First-principles data

Si6 Sr1 (No. 63), nickel at the silicon position (Ni(Si)) (site 2 of 3), 1 of 36 replaced
functional: PBEsol
substitutional energy: -1.11 eV

(100) Co1 Ir2 Mn1 surface (No. 119), 7.3 Å thick
functional: MACE-MPA-0 (machine-learned potential)
E_surf: 2.49 J/m^2

As1 Rh2 Si1 Sr1 (No. 107), neutral hydrogen at an interstitial site (H(i)), 25 atoms per supercell
functional: PBEsol
DOS within ~0.4 eV of EF: 0.521 states/eV per atom

Cd1 Ge1 Se4 Tl2 (No. 121)
functional: r2SCAN+rVV10+SOC
volume per atom: 26.8 Å³/atom

AuSn2Bi (R3m)
functional: r²SCAN
theoretical bandgap: 0.00 eV

As1 F1 O1 (No. 9), germanium at the arsenic position (Ge(As)), 1 of 12 replaced
functional: PBEsol
M_tot per cell: 1 μ_B

YCu4P2 (P42/mnm), (001) surface, 9.4 Å film
functional: HISS
E_vac − EF: 3.75 eV

MgTiPd (P4/nmm), Ta substituting for Ti, 1 in 8
functional: vdW-DF-cx
DOS within ~0.4 eV of EF: 0.573 states/eV per atom

ordered Ga2Ge0.5Si0.5O5 (No. 2), neutral vacant gallium site (Va(Ga)) (site 1 of 2), 32 atoms per supercell
functional: r²SCAN
M_tot per cell: 3 μ_B
maximum local spin moment: 0.650 μ_B

Ca2 Mg1 Sr2 (No. 139)
functional: mBEEF
remark: doubtful: it includes the strain energy of another functional's geometry
E_f: 0.02 eV atom⁻¹

I4 Li1 Sc1 (No. 12), two-dimensional structure, 4-layer stack
functional: LDA (VWN)
theoretical direct band gap: 1.470 eV

Na1 Rb1 Se1 (No. 129)
functional: PBEsol
orientationally averaged effective hole mass (harmonic average): 1.115 m0
G_Hill: 11.29 GPa
Young's modulus E in the Hill approximation: 28.77 GPa
C11: 39.46 GPa
C12: 7.25 GPa